r2SCAN+rVV10 gives Pt single atom on defective free-standing 1H-MoS2 monolayer with one missing Mo atom (adatom at its adsorption site, supercell with 80 sheet atoms) an E_HOMO vs. vacuum level on the side with the atom of -5.42 eV and a lowest unoccupied level relative to vacuum on the atom side of -4.92 eV. r2SCAN predicts that a Ga atom (bonded to 4 O; 3.28 Å from the defect) at interstitial H (charge -1; as H on metal; nearest metals In at 1.7 Å, Ga at 2.5 Å, Ga at 2.6 Å, Ga at 3.3 Å and Ga at 3.3 Å) in amorphous indium gallium zinc oxide with an atomic ratio of In:Ga:Zn = 2:2:1 (remark: such values missed their lab check; a learned potential made the glass; the structure isn't a minimum in HSE06; usually not the lowest form at this charge) has a gallium-71 quadrupolar coupling C_Q of 17.9 MHz and an electric field gradient asymmetry parameter of 0.73.